DFT results

| compound | symmetry | theory | energy relative to the composition-weighted average of ZnSb₂Se and ZnSb₂S in their R3m forms [meV/atom] | highest Gamma-point phonon wavenumber of the calculated cell [cm⁻¹] |
|---|---|---|---|---|
| Zn3Sb6Se2S | Cm | LDA | -1.215 | 317.5 |